First-principles data

PBEsol on HSE06 geometries run on diamond (carbon), Mg–B complex (Mg_C–B_C), charge 0, spin 1/2, about Cs symmetry, nucleus: C with 3 C at 1.48 to 1.50 Å and 1 Mg at 1.87 Å, 2.92 Å from the atom with the most spin, mean of 2 alike finished: isotropic ¹³C hyperfine coupling constant = 16.0 MHz, anisotropic ¹³C HFC A_aniso (A∥ = A_iso + 2A_aniso) = 12.5 MHz, Voronoi spin population of the atom = 0.105 electrons
DD-PBE0 on HSE06 geometries run on 4H-silicon carbide, Ag interstitial, 4H polytype, charge 0, spin 1/2, about Cs symmetry, nucleus: C with 3 Si at 1.77 to 1.85 Å and 1 Ag at 2.00 Å, 3.34 Å from the atom with the most spin (remark: this charge is never the stable one) finished: isotropic ¹³C hyperfine coupling constant = 6.01 MHz, anisotropic ¹³C HFC A_aniso (A∥ = A_iso + 2A_aniso) = 6.20 MHz, Voronoi spin population of the atom = 0.057 electrons